At the r2SCAN+rVV10 level, La–Ge co-doped polar o-phase Hf₀.₅Zr₀.₅O₂ (Pca2_1) with La on 12.5% and Ge on 6.25% of cation sites, compensated by vacancies on 3.12% of O sites (σ = 0, Hf₁₃Zr₁₃La₄Ge₂O₆₂ SQS (one configuration), monodomain, direction 1 = longest axis, direction 3 = +P defined from the fluorite structure) shows a clamped-ion piezoelectric constant e33 of 0.47 C/m², an internal-strain term of e33 of -0.96 C/m² and a clamped-ion elastic constant C33 of 406 GPa.
According to r2SCAN+rVV10, GaN (wurtzite) ((0001) film, equibiaxial in-plane strain -3%, uniformly polarized single domain) has a clamped-ion piezoelectric constant e33 of -0.96 C/m², an internal-strain term of e33 of 1.45 C/m² and a clamped-ion elastic constant C33 of 526 GPa.
At the r2SCAN+rVV10 level, polar orthorhombic (Pca21) HfO2 with Be on 3.12% of the cation sites and compensating vacancies on 1.56% of the O sites ((111) film at 0% biaxial strain, one quasi-random Hf31BeO63 cell, single domain, axis 1 the long one and 3 along the polarization as counted from fluorite) shows a clamped-ion piezoelectric constant e33 of 0.59 C/m², an internal-strain term of e33 of -2.29 C/m² and a clamped-ion elastic constant C33 of 450 GPa.
At the r2SCAN+rVV10 level, Be/Zr co-substituted wurtzite AlN with cation-site fractions of 16.7% Be and 16.7% Zr (no applied stress, one SQS realization with cell contents Al₃₂Be₈Zr₈N₄₈, uniformly poled (one domain)) shows a clamped-ion piezoelectric constant e33 of -0.52 C/m², an internal-strain term of e33 of 2.86 C/m² and a clamped-ion elastic constant C33 of 425 GPa.
According to r2SCAN+rVV10, vacancy-compensated Sc-doped Pca2₁ HfO₂, Sc on 6.25% of cation sites and vacancies on 1.56% of O sites (single-domain (001) epitaxial film at +1% in-plane biaxial strain, single Hf₃₀Sc₂O₆₃ SQS, 1 ∥ long axis, 3 ∥ polarization defined relative to the fluorite phase) has a clamped-ion piezoelectric constant e33 of 0.57 C/m², an internal-strain term of e33 of -2.10 C/m² and a clamped-ion elastic constant C33 of 439 GPa.
According to r2SCAN+rVV10, wurtzite GaN with Gd on 16.7% of the cation sites ((0001) film at -3% biaxial strain, one quasi-random Ga40Gd8N48 cell, single domain) has a clamped-ion piezoelectric constant e33 of -1.04 C/m², an internal-strain term of e33 of 1.58 C/m² and a clamped-ion elastic constant C33 of 425 GPa.
According to r2SCAN+rVV10, hexagonal wurtzite GaN containing scandium on 16.7% of cation sites, arranged as whole columns along [0001] (monodomain state, Ga₄₀Sc₈N₄₈ cell at its equilibrium lattice parameters) has a clamped-ion piezoelectric constant e33 of -0.87 C/m², an internal-strain term of e33 of 2.08 C/m² and a clamped-ion elastic constant C33 of 409 GPa.
According to r2SCAN+rVV10, wurtzite-type Al₀.₇₅Sc₀.₂₅N with boron substituted on 8.33% of the cation sites ((0001) film, +3% biaxial strain, one Al₃₂Sc₁₂B₄N₄₈ SQS, single-domain) has a clamped-ion piezoelectric constant e33 of -0.34 C/m², an internal-strain term of e33 of 3.51 C/m² and a clamped-ion elastic constant C33 of 375 GPa.
At the r2SCAN+rVV10 level, vacancy-compensated Sr-doped Pca2₁ HfO₂, Sr on 3.12% of cation sites and vacancies on 1.56% of O sites (single-domain (111) epitaxial film at +2% in-plane biaxial strain, single Hf₃₁SrO₆₃ SQS, 1 ∥ long axis, 3 ∥ polarization defined relative to the fluorite phase) shows a clamped-ion piezoelectric constant e33 of 0.57 C/m², an internal-strain term of e33 of -1.94 C/m² and a clamped-ion elastic constant C33 of 424 GPa.
At the r2SCAN+rVV10 level, Y/Nb co-substituted Pca2₁ Hf₀.₅Zr₀.₅O₂ (Y on 12.5% of cation sites, Nb on 12.5% of cation sites) (σ = 0, Hf₁₂Zr₁₂Y₄Nb₄O₆₄ SQS (one configuration), monodomain, direction 1 = longest axis, direction 3 = +P defined from the fluorite structure) shows a clamped-ion piezoelectric constant e33 of 0.64 C/m², an internal-strain term of e33 of -2.45 C/m² and a clamped-ion elastic constant C33 of 428 GPa.
At the r2SCAN+rVV10 level, wurtzite-type AlN with lanthanum substituted on 16.7% of the cation sites (no applied stress, one SQS realization with cell contents Al₄₀La₈N₄₈, uniformly poled (one domain)) shows a clamped-ion piezoelectric constant e33 of -0.64 C/m², an internal-strain term of e33 of 1.81 C/m² and a clamped-ion elastic constant C33 of 400 GPa.
According to r2SCAN+rVV10, La/Ta co-substituted Pca2₁ ZrO₂ (La on 3.12% of cation sites, Ta on 3.12% of cation sites) (σ = 0, Zr₃₀LaTaO₆₄ SQS (one configuration), monodomain, direction 1 = longest axis, direction 3 = +P defined from the fluorite structure) has a clamped-ion piezoelectric constant e33 of 0.66 C/m², an internal-strain term of e33 of -2.48 C/m² and a clamped-ion elastic constant C33 of 419 GPa.